We ran rVV10 on a (100)-oriented slab of Al$_{3}$IrLa (thickness ≈ 9 Å) and found that its electron work function is 4.00 eV.
We ran LDA on monoclinic Ni$_{2}$Zr$_{2}$Si$_{3}$ (space group No. 11) and found that its density of states within about 0.4 eV of the Fermi energy is 0.471 states/eV per atom.
When a (110)-oriented surface of orthorhombic BiCaO$_{2}$I (space group No. 63) (slab thickness = 20.9 Å) is calculated with HSE12, the calculated energy gap is 4.25 eV.
When CdAs2 (space group P41212) is calculated with r2SCAN, the mean atomic volume is 27.4 Å³ per atom.
When monoclinic P$_{2}$Te$_{3}$ (space group No. 12) is calculated with rVV10, the K$_{0}$ is 39 GPa.
When N substituting for B in Co2NiB (space group C2) (1 in 8) is calculated with r2SCAN, the density of states within about 0.4 eV of the Fermi energy is 0.739 states/eV per atom, the DOS spin polarization near E$_{F}$ is -51.70 %, the net spin magnetic moment per cell is 25.86 μB and the maximum local spin moment is 1.853 μB.
We ran PET-MAD-S 1.6 (machine-learned potential) on hexagonal Zn$_{6}$Cu$_{6}$Mg (space group No. 191) and found that its E$_{f}$ is -0.12 eV atom⁻¹.
We ran r2SCAN on Cd substituting for In (site 1 of 2) in hexagonal InAg$_{2}$ (space group No. 189) (16.7% Cd doping) and found that its unit-cell edge length a is 8.093 Å, its c-axis lattice parameter is 2.992 Å, its avg. dopant–NN distance (11 neighbors) is 2.915 Å and its relative change in mean atomic volume is -0.985 %.
We ran PBEsol on orthorhombic ZnBeSe$_{2}$ (space group No. 31) and found that its mean atomic volume is 19.4 Å³ per atom.
When a neutral Hf-on-Ti antisite in rhombohedral VTi$_{2}$Hf$_{2}$N$_{5}$ (space group No. 166) (40-atom supercell) is calculated with r2SCAN, the average outward movement of the atoms coordinating the defect site is 0.040 Å and the maximum displacement of a host atom from its unrelaxed position is 0.201 Å.
As measured, BeTe (F-43m) has a band gap of 2.8 eV (indirect). We ran TASK on zinc-blende BeTe and found that its calculated widest band gap in the vicinity of the Fermi level is 3.057 eV and its calculated gap between the highest occupied and lowest unoccupied levels is 3.057 eV.
When Pb substituting for Al in rhombohedral AlCe$_{3}$C (space group No. 166) (1/7 substitution) is calculated with r2SCAN (remark: doubtful: it includes the strain energy of another functional's geometry), the substitution energy E$_{sub}$ is -1.29 eV.
When tetragonal Cs$_{2}$SCl$_{4}$Br$_{2}$ (space group No. 139) is calculated with r2SCAN, the harmonic average of the effective mass of holes over crystal directions is 1.994 m_e.
We ran r2SCAN+rVV10 on Fe substituting for Ge in GeAs2Te4 (space group R-3m) (1 in 4) and found that its unit-cell edge length a is 4.073 Å, its c-axis lattice parameter is 40.01 Å, its avg. dopant–NN distance (6 neighbors) is 2.806 Å and its relative change in mean atomic volume is -1.369 %.
When a (100)-oriented surface of monoclinic Al$_{8}$Mo$_{2}$W (space group No. 12) (slab thickness = 4.5 Å) is calculated with PBEsol, the density of states within about 0.2 eV of the Fermi energy is 0.566 states/eV per atom.
We ran HSE06 on a (100)-oriented surface of tetragonal Sn$_{4}$CoMn (space group No. 97) (slab thickness = 12.9 Å) (remark: doubtful) and found that its electron work function is 4.19 eV.